{"formula": "Ga5PSb4", "sg": "Imm2", "case": "(100) surface, 4.2 Å film", "xc": "DFT-LDA", "electron affinity (EA) [eV]": 4.1}
{"formula": "WPt2", "sg": "Immm", "case": "substitutional Be impurity at the Pt site (Be_Pt), 1 in every 18 substituted", "xc": "SCAN+rVV10", "average DOS within approximately ±0.4 eV of the Fermi level [states/eV per atom]": 0.483}
{"formula": "Pd2AuCu2", "case": "(001) slab, ~9 Å thick ({110} of the parent tetragonal lattice), outermost Pd replaced by Ni", "xc": "HSEsol", "net magnetization [μB/atom]": 0.2}
{"formula": "Pd5Te", "sg": "C2/m", "case": "(110) surface, 9.2 Å film", "xc": "MS-B86bl", "remark": "doubtful: it includes the strain energy of another functional's geometry", "E_surf [J m-2]": 1.1}
{"formula": "V4Rh4Co", "sg": "I4/mmm", "case": "(001) surface, 3.6 Å film", "xc": "r2SCAN meta-GGA", "E_surf [J m-2]": 2.7}
{"formula": "Ga2SbS4(100)", "sg": "I4/m", "case": "d_slab = 7.2 Å", "xc": "rMS-RPBEl", "remark": "doubtful: it includes the strain energy of another functional's geometry", "E_surf [J m-2]": 0.0}
{"formula": "La4Ti3O12", "sg": "R-3", "case": "substitutional Mo impurity at the Ti site (Mo_Ti) (site 2 of 2), 1 in every 6 substituted", "xc": "BLYP", "total spin moment ms of the cell [Bohr magnetons]": 2}
{"formula": "Nb3In(110)", "sg": "P4/mmm", "case": "d_slab = 7.2 Å", "xc": "DFT-LDA", "WF [eV]": 4.5}
{"formula": "Cu2P", "sg": "Fm-3m", "xc": "MACE-MPA-0 (machine-learned potential)", "arithmetic mean of the Voigt and Reuss shear moduli [GPa]": 45.16, "E_VRH [GPa]": 119.3, "elastic constant C11 [GPa]": 158.9, "elastic constant C12 [GPa]": 87.21, "elastic constant C44 [GPa]": 52.72, "polycrystalline Poisson's ratio ν (Hill average)": 0.321}
{"formula": "Fe3Al4(100)", "sg": "I4/mmm", "case": "d_slab = 4.5 Å", "xc": "MEAM (force field)", "E_surf [J m-2]": 1.7}
{"formula": "Te4O9", "sg": "R-3", "case": "substitutional Bi impurity at the Te site (Bi_Te) (6-fold site), 1 in every 8 substituted", "xc": "r2SCAN meta-GGA", "total spin moment ms of the cell [Bohr magnetons]": 1, "largest atomic spin magnetic moment [Bohr magnetons]": 0.072}
{"formula": "SrPbZnReO6", "sg": "I-4", "xc": "WC", "average DOS within approximately ±0.4 eV of the Fermi level [states/eV per atom]": 0.421, "spin polarization around the Fermi energy [%]": 45.18, "largest atomic spin magnetic moment [Bohr magnetons]": 0.645}
{"formula": "La3Cu2Zn", "sg": "P4/mmm", "xc": "HISS", "computed energy band gap [eV]": 0.0}
{"formula": "CuPtSb(001)", "sg": "Cmce", "case": "d_slab = 12.9 Å", "xc": "r2SCAN meta-GGA", "E_surf [J m-2]": 1.3}
{"formula": "Mg2Zn2STe3", "sg": "Pm", "case": "neutral missing Te atom (v_Te) (site 2 of 3), relative to the pure elements, supercell of 32 atoms", "xc": "r2SCAN meta-GGA", "E_f [eV]": 3.4}
{"formula": "Pd2Ni2AgIn5", "sg": "P3m1", "case": "(11-20) surface, 4.4 Å film", "xc": "optPBE-vdW", "computed energy band gap [eV]": 0.0}